Calculated properties

| Formula | System | Theory | Remark | Result |
|---|---|---|---|---|
| bare, unpassivated (101) surface of the anatase polymorph of TiO₂ | surface Ti atom (bonded to 5 O, and to S of the adsorbate; 0.7 Å below the adsorbate-free surface's top heavy atom) beside intact adsorbed EtSH, coverage 0.86 per nm² | r2SCAN ΔSCF on r2SCAN+rVV10 geometries | its lab check passed, but had no case like this; less sure for a transition metal in a compound | core-level Ti 2p3/2 binding-energy shift (relative to the substrate's own line) -0.12 eV; initial-state part of the Ti 2p3/2 shift (relative to the substrate's own line) -0.23 eV; final-state (screening) part of the Ti 2p3/2 shift (relative to the substrate's own line) 0.11 eV |
| clean TiN(100) | surface Ti atom (bonded to 5 N, and to Si of the adsorbate; level with the adsorbate-free surface's top heavy atom) beside reacted SiMe2Cl2 (split into C2H6ClSi (on Ti) and Cl (on Ti)), coverage 0.86 per nm² | PBEsol ΔSCF on r2SCAN+rVV10 geometries | its lab check passed, but had no case like this; other products may be lower | core-level Ti 2p3/2 binding-energy shift (relative to the substrate's own line) -0.05 eV |
| TiSi₂(001) (Strukturbericht C54, clean surface) | surface Ti atom (bonded to 8 Si, and to Cl of the adsorbate; 0.1 Å above the adsorbate-free surface's top heavy atom; one of 3 alike) beside reacted WCl6 (split into Cl3W (on Si and Ti) and 3 × Cl (on Ti)), coverage 0.64 per nm² | RPBE ΔSCF on r2SCAN+rVV10 geometries | its lab check passed, but had no case like this; the thin slab distorts; the surface is metastable, as it has a lower form; other products may be lower | core-level Ti 2p3/2 binding-energy shift (relative to the substrate's own line) 0.82 eV |